Calculated properties

* HCdOCl in P6$_3$mc, uniaxially strained by -1.2% along [11$\bar{2}$0]: PET-OMat-S (machine-learned potential) strain-induced change in total energy 0.427 meV/atom, tension-positive uniaxial stress -0.716 GPa
* HgZn$_3$Te$_4$ in Amm2, uniaxially strained by -3% along [010]: PET-MAD-S 1.6 (machine-learned potential) strain-induced change in total energy 4.935 meV/atom, tension-positive uniaxial stress -1.740 GPa
* Zn$_2$Hg$_2$Se$_3$Te in Pm, uniaxially strained by +2.4% along [100]: PBEsol strain-induced change in total energy 3.650 meV/atom, tension-positive uniaxial stress 1.848 GPa
* Ta3AlC2 in P63/mmc, +1.2% biaxial strain in the (0001) plane: MACE-MPA-0 (machine-learned potential) strain-induced change in total energy 5.370 meV/atom, average in-plane stress (tensile positive) 5.366 GPa
* Li$_4$CuAsF$_3$ in P6/mmm, [0001]–[11$\bar{2}$0] shear strain: +1.2%: PET-MAD-S 1.6 (machine-learned potential) strain-induced change in total energy 0.041 meV/atom, shear stress τ 0.098 GPa
* L12 Cu$_3$Ag, (001)-plane biaxial strain: +2%, cell clamped out of plane: EAM (force field) strain-induced change in total energy 9.591 meV/atom, average in-plane stress (tensile positive) 5.480 GPa
* 2H-silicon carbide in P6$_3$mc, biaxial ε$_∥$ = -2%, (11$\bar{2}$0) plane: MACE-MPA-0 (machine-learned potential) strain-induced change in total energy 14.61 meV/atom, average in-plane stress (tensile positive) -11.44 GPa
* Ga3P2N in Cc, -1.6% uniaxial strain along [010]: SevenNet-l3i5 (machine-learned potential) strain-induced change in total energy 1.492 meV/atom, tension-positive uniaxial stress -1.720 GPa
* Si$_8$C$_7$Ge in Pm, uniaxially strained by +1.5% along [001]: PET-OMat-S (machine-learned potential) strain-induced change in total energy 2.534 meV/atom, tension-positive uniaxial stress 4.611 GPa
* Ga$_5$As$_3$Sb$_2$ in Cm, (001)-plane biaxial strain: -2.25%, cell clamped out of plane: PET-OMAD-S (machine-learned potential) strain-induced change in total energy 10.97 meV/atom, average in-plane stress (tensile positive) -3.325 GPa
* In6Sb5N in P31m, -2.4% biaxial strain in the (0001) plane: PET-OMAD-S (machine-learned potential) strain-induced change in total energy 10.71 meV/atom, average in-plane stress (tensile positive) -2.447 GPa
* rutile (titanium dioxide), biaxial ε$_∥$ = +3.6%, (001) plane: GFN1-xTB (tight binding) strain-induced change in total energy 15.53 meV/atom, average in-plane stress (tensile positive) 6.882 GPa
* InAlB2Sb4 in Cm, -3% biaxial strain in the (001) plane: PET-OMAD-S (machine-learned potential) strain-induced change in total energy 16.01 meV/atom, average in-plane stress (tensile positive) -3.576 GPa
* CoNi2Si6 in Immm, -0.75% biaxial strain in the (001) plane: SevenNet-0 (machine-learned potential) strain-induced change in total energy 0.539 meV/atom, average in-plane stress (tensile positive) -0.951 GPa
* strontium carbide-I, uniaxially strained by -3% along [110]: PBEsol strain-induced change in total energy 5.483 meV/atom, tension-positive uniaxial stress -3.302 GPa
* CdZnTe$_2$ in P3m1, biaxial ε$_∥$ = +0.75%, (0001) plane: bond-order (force field) strain-induced change in total energy 1.073 meV/atom, average in-plane stress (tensile positive) 0.689 GPa
* ZrNbN$_2$ in P3m1, [11$\bar{2}$0]–[1$\bar{1}$00] shear strain: +6.75%: PET-MAD-S 1.6 (machine-learned potential) strain-induced change in total energy 17.37 meV/atom, shear stress τ 7.221 GPa
* P$_2$TeO$_8$ in Pnnm, biaxial ε$_∥$ = +3%, (001) plane: PBE strain-induced change in total energy 5.641 meV/atom, average in-plane stress (tensile positive) 2.722 GPa
* SnGeSi in P3m1, uniaxially strained by -2% along [11$\bar{2}$0]: GFN1-xTB (tight binding) strain-induced change in total energy 2.219 meV/atom, tension-positive uniaxial stress -1.313 GPa
* In$_2$SeS in R3m, (0001)-plane biaxial strain: +2.25%, cell clamped out of plane: PBE+D3(BJ) strain-induced change in total energy 7.432 meV/atom, average in-plane stress (tensile positive) 1.854 GPa
* Zr$_2$Al in I4/mcm, biaxial ε$_∥$ = -0.8%, (001) plane: PET-OMat-S (machine-learned potential) strain-induced change in total energy 0.927 meV/atom, average in-plane stress (tensile positive) -0.864 GPa
* ZnSnPAs in Pmm2, uniaxially strained by +0.5% along [010]: rev-vdW-DF2 strain-induced change in total energy 0.206 meV/atom, tension-positive uniaxial stress 0.455 GPa
* In$_3$GaSe$_3$S in P3m1, biaxial ε$_∥$ = -2.4%, (0001) plane: PBE+D3(BJ) strain-induced change in total energy 9.499 meV/atom, average in-plane stress (tensile positive) -2.275 GPa
* MnFeCo3Ni3 in P4mm, -1% uniaxial strain along [110]: MEAM (force field) strain-induced change in total energy 0.833 meV/atom, tension-positive uniaxial stress -2.412 GPa